First-principles data

According to r2SCAN+rVV10, Cs4Pd3Se2Br6 in C2/m has a magnetic moment per atom of 0.00 μ_B/atom.
According to DFT-r2SCAN, lanthanum rhodium phosphide (LaRhP) in I41md has a magnetic moment per atom of 0.00 μ_B/atom.
At the r2SCAN+rVV10 level, BeICl in Pna21 shows a magnetic moment per atom of 0.00 μ_B/atom.
According to DFT-r2SCAN, lanthanum nickel hydride (LaNi3H6) in R-3m has a magnetic moment per atom of 0.00 μ_B/atom.
At the r2SCAN+rVV10 level, NaZnP in P4/nmm shows a magnetic moment per atom of 0.00 μ_B/atom.
According to DFT-r2SCAN, platinum indium sulfide (Pt2InS3) in R-3m has a magnetic moment per atom of 0.00 μ_B/atom.
At the r2SCAN+rVV10 level, sodium tin iodide (Na2SnI4) in Cmcm shows a magnetic moment per atom of 0.00 μ_B/atom.
According to r2SCAN+rVV10, the Ti-Tc-Cu compound Ti2TcCu in Fm-3m has a magnetic moment per atom of 0.00 μ_B/atom.
According to DFT-r2SCAN, K4Zn4BiP3 in Pmm2 has a magnetic moment per atom of 0.00 μ_B/atom.
According to DFT-r2SCAN, sodium scandium ruthenium hydride (NaScRuH6) in F-43m has a magnetic moment per atom of 0.00 μ_B/atom.
At the DFT-r2SCAN level, the Sr-In-Ga compound SrInGa in P63/mmc shows a magnetic moment per atom of 0.00 μ_B/atom.
At the r2SCAN+rVV10 level, K2C2O4·H2O in C2/c shows a magnetic moment per atom of 0.00 μ_B/atom.